| compound | space group | case | functional | result |
|---|---|---|---|---|
| Li3Ag2Cu | Amm2 | -3% biaxial strain in the (001) plane | r2SCAN | lattice parameter a 4.321 Å; b-axis lattice constant 2.737 Å; unit cell dimension c 14.97 Å; density 5.628 g cm⁻³; average nearest-neighbor distance ⟨d_NN⟩ 2.668 Å; shortest Ag–neighbor distance in the first coordination shell 2.649 Å |
| Ag₃AuLa₄ | P4/mmm | at 1 GPa | HSE06 | computed bandgap 0.00 eV |
| molybdenum tetraboride | Immm | - | HSE06 | cell volume per atom 8.4 Å³/atom |
| Ca₂CdO₂S₂Zn | P3m1 | - | LDA | computed minimum vertical band gap 2.044 eV |
| HgPb₂Te₅Zn₂ | R3m | - | AK13 | hole eff. mass (directional harmonic avg.) 0.685 m0 |
| LaCoSi2 | Cmcm | - | vdW-DF-C09 | mean density of states in a window of roughly ±0.2 eV centred on E_F 0.595 states/eV per atom; spin polarization near the Fermi level 19.32 %; max. atomic spin moment m_s 0.374 μ_B |
| GeMn₃ | Pm3̄m | +1.5% uniaxial strain along [001] | PBEsol+DMFT | largest long-lived d-shell local moment in the paramagnetic state 1.970 μ_B; largest instantaneous d-shell magnetic moment 2.634 μ_B |
| O₉Sc₂Sr₃Ti | P3̄m1 | - | r2SCAN | formation enthalpy -3.21 eV per atom |
| S₃Se₅Sn₃V | Pm | - | TASK | mean density of states in a window of roughly ±0.4 eV centred on E_F 0.202 states/eV per atom; spin polarization near the Fermi level 82.96 %; max. atomic spin moment m_s 1.524 μ_B |
| Nb₂SSeTe₂ | P3m1 | - | TASK | mean density of states in a window of roughly ±0.2 eV centred on E_F 1.002 states/eV per atom |
| AlAuMg₂Te₄ | I4̄2m | - | GW (G0W0@r2SCAN) | computed bandgap 2.35 eV |
| carbon diselenide | Pa3̄ | - | evGW0@PBEsol | computed minimum vertical band gap 4.605 eV |